Calculated properties

DFT (PBEsol) gives the Ti-Fe-Ir compound TiFe$_4$Ir (space group F-43m) a bulk modulus K of 220 GPa.
MACE-MPA-0 (machine-learned potential) gives the magnesium cadmium zinc oxide MgCd$_3$Zn$_2$O$_6$ (space group Cm) a bulk modulus K of 101 GPa.
PET-OMat-S (machine-learned potential) predicts that Na2ZnSiTe4 (space group I-4) has a bulk modulus K of 22 GPa.
r2SCAN meta-GGA gives Li$_2$SiTeO$_6$ (space group R3) a bulk modulus K of 100 GPa.
SevenNet-0 (machine-learned potential) predicts that the strontium zirconium lead oxide Sr$_2$ZrPbO$_6$ (space group C2/m) has a bulk modulus K of 124 GPa.
optB88-vdW gives pyrite-type PtP2 (space group Pa-3) a bulk modulus K of 168 GPa.
EAM (force field) predicts that the Ti-Ag-Al compound TiAgAl (space group P6$_3$/mmc) has a bulk modulus K of 97 GPa.
PET-OMat-S (machine-learned potential) predicts that the titanium cadmium chloride Ti$_2$CdCl$_4$ (space group C2/m) (using the Ti$_2$CdBr$_4$ cell parameters) (remark: doubtful: it relaxed to a cell whose proportions differ from the given one's by over 8%) has a bulk modulus K of 4 GPa.
r2SCAN meta-GGA predicts that SrHOCl (space group C2/m) has a bulk modulus K of 34 GPa.
HSE06 hybrid DFT predicts that the magnesium tin nitride MgSn$_3$N$_4$ (space group Pm-3m) has a bulk modulus K of 174 GPa.
MACE-MPA-0 (machine-learned potential) gives the lanthanum titanium oxide LaTi$_7$O$_{12}$ (space group Im-3) a bulk modulus K of 221 GPa.
MACE-MPA-0 (machine-learned potential) predicts that the Y-Fe-Sn compound Y$_3$Fe$_3$Sn (space group Cmcm) has a bulk modulus K of 71 GPa.
EAM (force field) gives Ag2Cu4Al (space group Imm2) (remark: doubtful: it relaxed to a cell whose proportions differ from the given one's by over 8%) a bulk modulus K of 110 GPa.
SevenNet-l3i5 (machine-learned potential) gives the zirconium niobium germanide Zr$_2$NbGe$_2$ (space group P4/mbm) a bulk modulus K of 143 GPa.
PBEsol+D3 predicts that lithium sulphide (space group P6$_3$/mmc) has a bulk modulus K of 41 GPa. In the lab, Li2S (Fm-3m) shows a bulk modulus of 52 GPa.
r2SCAN meta-GGA gives Ta4SnC2As (space group P-6m2) a bulk modulus K of 202 GPa.
r2SCAN meta-GGA predicts that the ruthenium nickel silicide RuNi$_2$Si$_4$ (space group R-3m) has a bulk modulus K of 181 GPa.
SevenNet-0 (machine-learned potential) predicts that MgBaSbH (space group P4/nmm) has a bulk modulus K of 30 GPa.
MACE-MPA-0 (machine-learned potential) gives PdCuLi$_2$K$_2$S$_4$ (space group Cm) a bulk modulus K of 22 GPa.
DFT (PBEsol) predicts that the Zr-Ag-Tl-Sn compound Zr$_2$Ag$_2$Tl$_3$Sn (space group Fmmm) has a bulk modulus K of 96 GPa.
DFT (PBEsol) predicts that the hafnium tungsten cobalt germanide Hf$_3$WCo$_2$Ge$_3$ (space group Amm2) has a bulk modulus K of 189 GPa.
EAM (force field) gives the Ti-Ta-Co-Cu compound TiTa$_3$Co$_7$Cu (space group P3m1) a bulk modulus K of 180 GPa.
PET-OMat-S (machine-learned potential) gives the hafnium vanadium molybdenum nitride Hf$_2$VMoN$_2$ (space group Amm2) a bulk modulus K of 215 GPa.
PBEsol+U+D4 predicts that the magnesium strontium uranium oxide Mg$_2$SrUO$_6$ (space group R-3) has a bulk modulus K of 126 GPa.